DFT results

Task: estimate the DFT-r2SCAN result for H migration by the interstitial mechanism in rock-salt TiC (space group Fm-3m) (path: the lowest for long-range travel) (remark: not checked against measurements).
Answer: migration barrier 0.58 eV, migration volume (positive if pressure raises the barrier) -1.2 Å³, slope of the migration barrier with tensile biaxial strain in the (001) plane 29 meV/% and slope of the migration barrier with tensile strain under uniaxial stress along [100] 12 meV/%

Q: What does scalar-relativistic r2SCAN give for the isolated neutral Si–Cl diatomic system (lowest-energy electronic solution found, classical scattering integral over the repulsive part of the pair potential, energy as ECM) (remark: not checked against measurements)?
A: The momentum-transfer cross section (at 100 eV) is 3.16 Å², the momentum-transfer cross section (at 300 eV) is 1.67 Å², the momentum-transfer cross section (at 1000 eV) is 0.744 Å² and the momentum-transfer cross section (at 3000 eV) is 0.310 Å².

Task: estimate the ωB97X-D3(BJ) result for the transition state of the gas-phase reaction Hf(CH3O)3Cp + Si(OH)(NH2)3 → Hf(OSi(NH2)3)(CH3O)2Cp + CH3OH (singlet path; second reactant: a molecular model of a silanol on nitride; surface modeled: silicon nitride).
Answer: Hf-O distance (breaking bond) 2.18 Å, Hf-O Mayer bond order (breaking bond) 0.58, H-O distance (breaking bond) 1.15 Å, H-O Mayer bond order (breaking bond) 0.51, Hf-O distance (forming bond) 2.20 Å and Hf-O Mayer bond order (forming bond) 0.52

Task: estimate the r2SCAN (VASP) result for the Cr interstitial at an extrinsic (111) SF in Ge (space group Fd-3m) (charge state +1, relative to its most stable bulk site) (remark: not checked against measurements).
Answer: site energy (0.5 Å from the fault's middle, beside 4 Ge) -0.039 eV, site energy (3.3 Å from the fault's middle, beside 2 Ge) 0.251 eV, site energy (3.3 Å from the fault's middle, beside 6 Ge) -0.074 eV and site energy (6.2 Å from the fault's middle, beside 4 Ge) -0.028 eV